Hf2TeS6 (C2/m), at 300 K
functional: r²SCAN+rVV10
median mean free path Λ of thermal energy carriers: 43 nm
v_median of heat-carrying phonons: 2.7 km s⁻¹
median lifetime of the phonons responsible for heat conduction: 18 ps

CaAg2P4O12 (P4/nbm), temp. 600 K
functional: DFT (r2SCAN)
median mean free path Λ of thermal energy carriers: 1.6 nm
v_median of heat-carrying phonons: 1.9 km s⁻¹
median lifetime of the phonons responsible for heat conduction: 0.87 ps

Ca2TaWN5 (Cmc21), temp. 300 K
functional: DFT (r2SCAN)
median mean free path Λ of thermal energy carriers: 11 nm
v_median of heat-carrying phonons: 2.5 km s⁻¹
median lifetime of the phonons responsible for heat conduction: 4.6 ps

BaPdS2 (Cmcm), temp. 600 K
functional: r²SCAN+rVV10
median mean free path Λ of thermal energy carriers: 3.5 nm
v_median of heat-carrying phonons: 2.0 km s⁻¹
median lifetime of the phonons responsible for heat conduction: 2.0 ps